When an O atom (of a hydroxyl; neighbours Zn at 2.18 Å (which has 5 O), In at 2.24 Å (5 O), In at 2.25 Å (5 O); H at 0.986 Å; 0.99 Å from the defect) at interstitial H (charge +1; as a hydroxyl; nearest metals Zn at 2.3 Å, Zn at 2.3 Å, Zn at 2.6 Å, In at 2.6 Å and In at 2.8 Å) in amorphous In-Zn oxide (In:Zn = 1:1) (1 eV broadening, energy scale calibrated to ZnO's measured peak) is calculated with LAK with a full core hole on r2SCAN geometries (remark: such values missed their lab check; a learned potential made the glass), the E_onset (O K-edge, σ = 0.25 Mb) is 532.96 eV, the absorption-weighted mean photon energy ⟨E⟩ at the O K edge from 528 to 548 eV is 539.43 eV and the O K-edge absorption peak energy (single peak) is 538.7 eV.
We ran r2SCAN with half a core hole on an O atom (neighbours In at 1.97 Å (which has 4 O), Zn at 2.01 Å (4 O), In at 2.07 Å (5 O)) in underdense amorphous InGaZnO4 of density 5.24 g/cm³ (quenched sample no. 7, free of defects, convolved with a 1 eV broadening function, energies calibrated on the observed peak of ZnO) (remark: such values missed their lab check; a learned potential made the glass) and found that its E_onset (O K-edge, σ = 0.25 Mb) is 530.72 eV, its absorption-weighted mean photon energy ⟨E⟩ at the O K edge from 528 to 548 eV is 538.78 eV, its location of the 1st of 3 maxima in the O K-edge absorption cross-section is 532.4 eV, its energy of the 2nd of 3 peaks in the O K-edge XANES is 538.5 eV and its energy position of peak 3 of 3 in the O K-edge absorption spectrum is 546.8 eV.
When the mean spectrum of 8 random O atoms in non-crystalline In-Zn oxide of metal composition In:Zn = 2:1 (quenched sample no. 2, free of defects, convolved with a 1 eV broadening function, energies calibrated on the observed peak of ZnO) is calculated with r2SCAN with a full core hole (remark: such values missed their lab check; a learned potential made the glass), the E_onset (O K-edge, σ = 0.25 Mb) is 531.43 eV, the absorption-weighted mean photon energy ⟨E⟩ at the O K edge from 528 to 548 eV is 538.39 eV, the location of the 1st of 2 maxima in the O K-edge absorption cross-section is 533.2 eV and the energy of the 2nd of 2 peaks in the O K-edge XANES is 537.4 eV.
When an O atom (neighbours Ga at 1.86 Å (which has 4 O), Ga at 1.88 Å (4 O), Ga at 1.99 Å (5 O)) in non-crystalline Ga-Zn oxide of metal composition Ga:Zn = 1:1 (quenched sample no. 6, free of defects, convolved with a 1 eV broadening function, energies calibrated on the observed peak of ZnO) is calculated with r2SCAN with half a core hole (remark: such values missed their lab check; a learned potential made the glass), the E_onset (O K-edge, σ = 0.25 Mb) is 533.04 eV, the absorption-weighted mean photon energy ⟨E⟩ at the O K edge from 528 to 548 eV is 539.08 eV and the O K-edge absorption peak energy (single peak) is 537.5 eV.
When the O atom (of those within 4 Å) whose 1s level changes most at an O vacancy (charge +2) in amorphous In-Ga-Zn-O (In:Ga:Zn = 1:1:4) is calculated with LAK with a full core hole on r2SCAN geometries (remark: such values missed their lab check; a learned potential made the glass; some sites include a lasting rearrangement of the glass), the O K-edge onset for O bonded to 4 Zn (σ = 0.25 Mb, 1 eV broadening, calibrated to expt. ZnO peak, avg. of 4 sites) is 531.75 eV, the mean O K-edge centroid energy for 24 sites (528–548 eV window, 1 eV broadening, calibrated against the experimental ZnO peak) is 538.39 eV, the O K-edge XANES centroid energy (min. of 24 sites, range 528–548 eV, broadening 1 eV, calibrated to the expt. ZnO peak) is 537.79 eV, the highest O K-edge XAS centroid among 24 sites (528–548 eV window, 1 eV broadening, aligned to the experimental peak of ZnO) is 538.83 eV, the 1σ spread of the O K-edge absorption centroid over 24 sites is 0.23 eV and the centroid of the O K-edge X-ray absorption spectrum from 528 to 548 eV, broadened by 1 eV, aligned to the experimental peak of ZnO and averaged over the 4 O sites coordinated by 1 Ga and 3 Zn is 538.46 eV.
When an O atom (neighbours Ga at 1.81 Å (which has 4 O), Ga at 1.86 Å (4 O), Zn at 1.91 Å (4 O)) in non-crystalline Ga-Zn oxide of metal composition Ga:Zn = 2:1 (quenched sample no. 7, free of defects, convolved with a 1 eV broadening function, energies calibrated on the observed peak of ZnO) is calculated with LAK with a full core hole on r2SCAN geometries (remark: such values missed their lab check; a learned potential made the glass), the E_onset (O K-edge, σ = 0.25 Mb) is 533.13 eV, the absorption-weighted mean photon energy ⟨E⟩ at the O K edge from 528 to 548 eV is 538.58 eV, the location of the 1st of 2 maxima in the O K-edge absorption cross-section is 536.0 eV and the energy of the 2nd of 2 peaks in the O K-edge XANES is 539.7 eV.
We ran LAK with a full core hole on r2SCAN geometries on an O atom (neighbours Zn at 1.97 Å (which has 4 O), Zn at 1.98 Å (4 O), Zn at 2.00 Å (4 O), Zn at 2.02 Å (4 O)) in non-crystalline In-Zn oxide of metal composition In:Zn = 1:2 (quenched sample no. 1, free of defects, convolved with a 1 eV broadening function, energies calibrated on the observed peak of ZnO) (remark: such values missed their lab check; a learned potential made the glass) and found that its E_onset (O K-edge, σ = 0.25 Mb) is 532.21 eV, its absorption-weighted mean photon energy ⟨E⟩ at the O K edge from 528 to 548 eV is 538.19 eV, its location of the 1st of 2 maxima in the O K-edge absorption cross-section is 534.2 eV and its energy of the 2nd of 2 peaks in the O K-edge XANES is 536.8 eV.
When an O atom (neighbours Ga at 1.85 Å (which has 4 O), Ga at 1.88 Å (5 O), Ga at 2.01 Å (5 O)) in Ga2O3 with an amorphous structure (quenched sample no. 8, free of defects, convolved with a 1 eV broadening function, energies calibrated on the observed peak of ZnO) is calculated with r2SCAN with a full core hole (remark: such values missed their lab check; a learned potential made the glass), the E_onset (O K-edge, σ = 0.25 Mb) is 533.18 eV, the absorption-weighted mean photon energy ⟨E⟩ at the O K edge from 528 to 548 eV is 538.55 eV, the location of the 1st of 3 maxima in the O K-edge absorption cross-section is 534.9 eV, the energy of the 2nd of 3 peaks in the O K-edge XANES is 539.8 eV and the energy position of peak 3 of 3 in the O K-edge absorption spectrum is 545.1 eV.